Calculated properties

A Ga atom (bonded to 4 O; 3.50 Å from the defect) at an O vacancy holding one H (charge +1; as H on metal; the missing O was bonded to 1 In, 1 Ga and 2 Zn; nearest metals Ga at 1.7 Å, Zn at 2.1 Å, Zn at 2.3 Å, In at 2.8 Å and Ga at 3.5 Å) in amorphous 1:3:2 indium-gallium-zinc oxide was studied in r2SCAN meta-GGA (remark: such values missed their lab check; a learned potential made the glass; the sign means little, as η is near 1), where its gallium-71 quadrupolar coupling C_Q equals 13.5 MHz and its asymmetry η_Q of the quadrupole coupling tensor equals 0.93. A Ga atom (bonded to 4 O; 3.83 Å from the defect) at an O vacancy holding one H (charge +1; as H on metal; the missing O was bonded to 1 In, 1 Ga and 1 Zn; nearest metals Zn at 2.0 Å, Ga at 2.0 Å, In at 2.5 Å, Ga at 2.7 Å and Ga at 3.1 Å) in a-InGaZnO₄ was studied in HSE06 on r2SCAN geometries (remark: such values missed their lab check; a learned potential made the glass), where its gallium-71 quadrupolar coupling C_Q equals 29.5 MHz. A Ga atom (bonded to 4 O at 1.81 to 1.92 Å) in amorphous 1:4:1 indium-gallium-zinc oxide (defect-free, quenched sample 2) was studied in r2SCAN meta-GGA (remark: such values missed their lab check; a learned potential made the glass), where its gallium-71 quadrupolar coupling C_Q equals 19.7 MHz and its asymmetry η_Q of the quadrupole coupling tensor equals 0.39. A Ga atom (bonded to 5 O; 3.72 Å from the defect) at interstitial H (charge -1; as H on metal; nearest metals Ga at 1.6 Å, Ga at 2.1 Å, Ga at 2.8 Å, Ga at 2.8 Å and Ga at 3.5 Å) in a-Ga₂O₃ was studied in HSE06 on r2SCAN geometries (remark: such values missed their lab check; a learned potential made the glass; usually not the lowest form at this charge), where its gallium-71 quadrupolar coupling C_Q equals -8.8 MHz. A Ga atom (bonded to 4 O at 1.79 to 1.87 Å) in amorphous 2:2:1 indium-gallium-zinc oxide (defect-free, quenched sample 1) was studied in r2SCAN with semicore states (remark: such values missed their lab check; a learned potential made the glass), where its gallium-71 quadrupolar coupling C_Q equals 16.1 MHz. A Ga atom (neighbours O at 1.82, 1.89, 1.94 and 2.19 Å; H at 1.68 Å; nearest metal Zn at 3.03 Å; 1.68 Å from the defect) at an O vacancy holding one H (charge -1; as H on metal; the missing O was bonded to 2 In and 1 Ga; nearest metals Ga at 1.7 Å, In at 2.1 Å, Zn at 2.7 Å, In at 3.4 Å and Zn at 3.5 Å) in amorphous 4:2:3 indium-gallium-zinc oxide was studied in HSE06 on r2SCAN geometries (remark: such values missed their lab check; a learned potential made the glass; it may ionize in a larger cell; metals trap two of the electrons, and in HSE06 such forms are almost never as stable as charge +1; includes a lasting rearrangement of the glass), where its gallium-71 quadrupolar coupling C_Q equals -16.7 MHz and its asymmetry η_Q of the quadrupole coupling tensor equals 0.60. A Ga atom (bonded to 4 O at 1.82 to 1.89 Å) in amorphous ternary oxide containing indium and gallium in a mole ratio of 1 to 2 (defect-free, quenched sample 1) was studied in r2SCAN with semicore states (remark: such values missed their lab check; a learned potential made the glass; the sign means little, as η is near 1), where its gallium-71 quadrupolar coupling C_Q equals 18.9 MHz. A Ga atom (bonded to 4 O; 3.29 Å from the defect) at interstitial H (charge +1; as a hydroxyl; nearest metals Ga at 2.4 Å, In at 2.6 Å, In at 2.7 Å, In at 2.9 Å and In at 3.0 Å) in amorphous In-Ga-Zn oxide (In:Ga:Zn = 1:2:1) was studied in HSE06 on r2SCAN geometries (remark: such values missed their lab check; a learned potential made the glass), where its gallium-71 quadrupolar coupling C_Q equals 20.7 MHz. A Ga atom (bonded to 4 O; 3.65 Å from the defect) at an O vacancy holding two H (charge 0; as two H on metals; the missing O was bonded to 2 In and 1 Ga; nearest metals Ga at 1.9 Å, In at 2.1 Å, In at 2.2 Å, Ga at 3.6 Å and In at 3.7 Å) in amorphous ternary oxide containing indium and gallium in a mole ratio of 1 to 1 was studied in r2SCAN meta-GGA (remark: such values missed their lab check; a learned potential made the glass), where its gallium-71 quadrupolar coupling C_Q equals -18.0 MHz and its asymmetry η_Q of the quadrupole coupling tensor equals 0.55. A Ga atom (bonded to 4 O; 3.46 Å from the defect) at interstitial H (charge +1; as a hydroxyl; nearest metals Ga at 2.3 Å, Zn at 2.4 Å, Ga at 2.5 Å, Ga at 2.9 Å and In at 3.3 Å) in amorphous In-Ga-Zn oxide (In:Ga:Zn = 2:1:2) was studied in HSE06 on r2SCAN geometries (remark: such values missed their lab check; a learned potential made the glass; includes a lasting rearrangement of the glass), where its gallium-71 quadrupolar coupling C_Q equals -10.5 MHz. A Ga atom (bonded to 4 O; 3.74 Å from the defect) at an O vacancy (charge 0; the missing O was bonded to 2 In and 2 Zn; nearest metals In at 1.8 Å, In at 2.2 Å, Zn at 2.4 Å, Zn at 3.0 Å and Zn at 3.4 Å) in amorphous 1:1:4 indium-gallium-zinc oxide was studied in r2SCAN meta-GGA (remark: such values missed their lab check; a learned potential made the glass; it may ionize in a larger cell), where its gallium-71 quadrupolar coupling C_Q equals 13.2 MHz and its asymmetry η_Q of the quadrupole coupling tensor equals 0.70. A Ga atom (bonded to 4 O; 3.24 Å from the defect) at interstitial H (charge -1; as H on metal; nearest metals Ga at 1.7 Å, Ga at 1.8 Å, Ga at 3.2 Å, Ga at 3.3 Å and Ga at 3.6 Å) in amorphous ternary oxide containing gallium and zinc in a mole ratio of 2 to 1 was studied in HSE06 on r2SCAN geometries (remark: such values missed their lab check; a learned potential made the glass; usually not the lowest form at this charge; includes a lasting rearrangement of the glass), where its gallium-71 quadrupolar coupling C_Q equals 15.5 MHz. A Ga atom (bonded to 5 O; 3.11 Å from the defect) at an O vacancy (charge +2; the missing O was bonded to 3 In; nearest metals In at 2.1 Å, In at 2.4 Å, In at 2.5 Å, Ga at 3.1 Å and Zn at 3.5 Å) in amorphous In-Ga-Zn oxide (In:Ga:Zn = 5:1:3) was studied in HSE06 on r2SCAN geometries (remark: such values missed their lab check; a learned potential made the glass), where its gallium-71 quadrupolar coupling C_Q equals -11.5 MHz. A Ga atom (bonded to 4 O; 3.39 Å from the defect) at an O vacancy (charge 0; the missing O was bonded to 2 In and 1 Ga; nearest metals In at 1.6 Å, In at 1.8 Å, In at 2.7 Å, Ga at 2.8 Å and Ga at 3.4 Å) in amorphous 2:1:1 indium-gallium-zinc oxide was studied in r2SCAN meta-GGA (remark: such values missed their lab check; a learned potential made the glass), where its gallium-71 quadrupolar coupling C_Q equals 24.9 MHz and its asymmetry η_Q of the quadrupole coupling tensor equals 0.24. Within r2SCAN meta-GGA, a Ga atom (bonded to 4 O; 3.80 Å from the defect) at an O vacancy holding two H (charge 0; as two H on metals; the missing O was bonded to 3 In and 1 Ga; nearest metals Ga at 1.9 Å, In at 2.2 Å, In at 2.3 Å, In at 2.5 Å and In at 3.4 Å) in amorphous In-Ga oxide (In:Ga = 2:1) (remark: such values missed their lab check; a learned potential made the glass) is found to have a gallium-71 quadrupolar coupling C_Q of 19.6 MHz and an asymmetry η_Q of the quadrupole coupling tensor of 0.34. A Ga atom (bonded to 4 O; 3.16 Å from the defect) at an O vacancy holding one H (charge +1; as H on metal; the missing O was bonded to 3 In and 1 Ga; nearest metals In at 2.1 Å, In at 2.4 Å, In at 2.5 Å, Ga at 3.2 Å and Ga at 3.4 Å) in amorphous ternary oxide containing indium and gallium in a mole ratio of 3 to 1 was studied in r2SCAN meta-GGA (remark: such values missed their lab check; a learned potential made the glass; includes a lasting rearrangement of the glass; the sign means little, as η is near 1), where its gallium-71 quadrupolar coupling C_Q equals -14.7 MHz and its asymmetry η_Q of the quadrupole coupling tensor equals 0.96. A Ga atom (with a share of the trapped electrons; neighbours O at 1.91, 1.96 and 1.99 Å; nearest metal Ga at 2.80 Å; 1.75 Å from the defect) at an O vacancy (charge 0; the missing O was bonded to 2 Ga and 2 Zn; nearest metals Ga at 1.5 Å, Ga at 1.7 Å, Zn at 2.5 Å, Zn at 2.6 Å and Ga at 3.3 Å) in amorphous Ga-Zn oxide (Ga:Zn = 5:1) was studied in HSE06 on r2SCAN geometries (remark: such values missed their lab check; a learned potential made the glass), where its gallium-71 quadrupolar coupling C_Q equals -26.0 MHz and its asymmetry η_Q of the quadrupole coupling tensor equals 0.57. Within LAK on r2SCAN geometries, a Ga atom (bonded to 4 O; to 5 O without the defect; 2.29 Å from the defect) at an O vacancy (charge 0; the missing O was bonded to 2 In, 1 Ga and 1 Zn; nearest metals In at 1.5 Å, In at 1.7 Å, Ga at 2.3 Å, Zn at 2.9 Å and Ga at 3.4 Å) in amorphous 3:1:2 indium-gallium-zinc oxide (remark: such values missed their lab check; a learned potential made the glass; includes a lasting rearrangement of the glass) is found to have a gallium-71 quadrupolar coupling C_Q of 11.0 MHz.